Calculated properties

Crystal, Case, Functional, Alloy formation energy referenced to the corresponding Ga2SeS and Al2SeS sheets [meV atom⁻¹]
Al2Ga4Se3S3, sheet, PET-OMAD-S (machine-learned potential), 0.143